Compound, Space group, Functional, Result
TiAs2Se2S3, C2, vdW-DF-cx, energy of exfoliation 25.2 meV Å⁻²
BeSnF4, P4/n, r2SCAN+rVV10, energy of exfoliation 26.0 meV Å⁻²
α-NaOH, Cmcm, r2SCAN+rVV10, energy of exfoliation 19.3 meV Å⁻²
TlTe, R3m, vdW-DF-cx, energy of exfoliation 21.4 meV Å⁻²
Cu2MoTe4, I-42m, r2SCAN+rVV10, energy of exfoliation 24.0 meV Å⁻²
Cr2O4(IO3), P1, r2SCAN+rVV10, energy of exfoliation 39.8 meV Å⁻²
CdTe, P4/nmm, r2SCAN+rVV10, energy of exfoliation 18.0 meV Å⁻²
SrCdI4, C2/m, r2SCAN+rVV10, "energy of exfoliation 10.4 meV Å⁻²; isolated-layer ionization energy IE (work function if metallic) 6.97 eV; areal magnetization of an isolated monolayer 0 μB per nm²; computed monolayer Eg,dir − Eg 0.06 eV; computed Eg(monolayer) − Eg(bulk) 0.35 eV"
RbKO, R-3m, r2SCAN+rVV10, energy of exfoliation 8.8 meV Å⁻²